Computed values

Pb3SeTe2 [I4/mmm]
functional: PET-OMAD-S (machine-learned potential)
wavenumber of the lowest-lying optical phonon at the Brillouin zone centre (negative if imaginary): -30.84 cm-1

Co4PtFe [Pmm2]
functional: LDA
formation enthalpy: 0.00 eV/atom

KNaTa2O6 [Amm2], +4.5% biaxial strain in the (001) plane
functional: MACE-MPA-0 (machine-learned potential)
mean atomic volume: 13.7 A^3/atom

CsKIn2Pb2 [P4mm]
functional: PET-MAD-S 1.6 (machine-learned potential)
bulk modulus B_0: 17 GPa

C6F15P [R-3], at 1.5 GPa
functional: r2SCANh
theoretical band-gap energy: 6.04 eV

Li3AgLu4Se8 [P-3m1]
functional: r²SCAN
conduction-band effective mass: 0.51 m_0

Pt4Cu2InGa [I4/mmm]
functional: PBEsol
reflectance (589 nm): 58.87 %
589 nm refractive index: 2.720
k (589 nm): 3.551
k (193 nm): 1.940

LaMn2SiN [Cmcm], -1.5% uniaxial strain along [100]
functional: r²SCAN
largest atomic spin magnetic moment: 3.455 μ_B
E_strain: 1.815 meV atom⁻¹
σ_uniaxial (tensile > 0): -2.216 GPa

Ru3Pt2Ag [Cm], +1% biaxial strain in the (001) plane
functional: MS0
DOS within ~0.2 eV of E_F: 1.097 states/eV per atom

FePt6Pd [I4/mmm]
functional: EAM (force field)
bulk modulus B_0: 287 GPa

CrMn8 [I4/mmm]
functional: r²SCAN
remark: doubtful: a missing or small moment may come from starting with too little spin, or none
formation enthalpy: 0.54 eV/atom

Ca2YSbO6 [Fm-3m]
functional: evGW0@r2SCAN
energy at which optical absorption first reaches 10 per micrometre: 6.638 eV
reflectance (589 nm): 8.938 %
589 nm refractive index: 1.853
k (589 nm): 0.000
193 nm refractive index: 2.476
k (193 nm): 0.081

GaAl4N5 [I4/m]
functional: DD-r2SCANH
theoretical minimum direct energy gap: 5.963 eV

SrBi2O6 [P-31m], at 5 GPa
functional: r²SCAN
conduction-band effective mass: 0.40 m_0

ilmenite-type calcium metastannate, +1.5% shear strain between [0001] and [1-100]
functional: GLLB-SC
conduction-band effective mass: 0.45 m_0

Mg3Be4STe6 [R3m]
functional: r²SCAN
mean atomic volume: 25.7 A^3/atom

Zn2Hg2SSe3 [P3m1], +1.6% biaxial strain in the (0001) plane
functional: B3PW91
theoretical minimum direct energy gap: 1.106 eV

SnZn4Se5 [I-4m2]
functional: PBEsol
theoretical band-gap energy: 0.70 eV

CuHg2AlTe4 [Pmn21], -3% uniaxial strain along [100]
functional: PET-OMAD-S+D3(BJ) (machine-learned potential)
mean atomic volume: 29.1 A^3/atom

O (oxygen) [I4/mmm]
functional: BEEF-vdW
DOS within ~0.2 eV of E_F: 0.498 states/eV per atom
mean Fermi velocity ⟨v_F⟩: 4.519 10⁵ m/s

L12 uranium trialuminide, +1.5% uniaxial strain along [001]
functional: SevenNet-0 (machine-learned potential)
remark: not the ground state; without LO-TO splitting
highest phonon wavenumber at q = 0 (without LO–TO splitting): 238 cm-1

PtS2 (platinum disulphide) [R-3m]
functional: GW (G0W0@r2SCAN)
theoretical minimum direct energy gap: 2.311 eV

HgCdSSe [Cm]
functional: HSE06
Cd-site bond length averaged over the 4 nearest neighbours: 2.604 angstrom

Hf2TiW3C2 [P3m1]
functional: mBEEF
DOS within ~0.2 eV of E_F: 0.893 states/eV per atom

Ti2RuNiSb2 [I-42d]
functional: HSE12s
theoretical minimum direct energy gap: 0.768 eV

HgInTeI [P3m1], +1.6% biaxial strain in the (0001) plane
functional: MGGAC
hole effective mass (harmonic mean over directions): 0.397 m_0

rhombohedral BiAlO3, -1% biaxial strain in the (10-10) plane
functional: HSE06
mean atomic volume: 10.9 A^3/atom

C9H14Cl6N2O4 [P21]
functional: LDA
remark: doubtful
hole effective mass (harmonic mean over directions): 7.346 m_0

CrPd5Cu2 [I4/mmm]
functional: MACE-MPA-0 (machine-learned potential)
remark: not the ground state
wavenumber of the lowest-lying optical phonon at the Brillouin zone centre (negative if imaginary): 99.70 cm-1

Y4SiO8 [C2/m]
functional: PBEsol
mean atomic volume: 13.5 A^3/atom

Mg3Pb5S8 [R3m]
functional: HSE06
theoretical minimum direct energy gap: 1.891 eV

Fe3GaN [Cmcm], +0.5% biaxial strain in the (001) plane
functional: HSE06
DOS within ~0.2 eV of E_F: 0.226 states/eV per atom
degree of spin polarisation around E_F: -16.04 %
largest atomic spin magnetic moment: 3.239 μ_B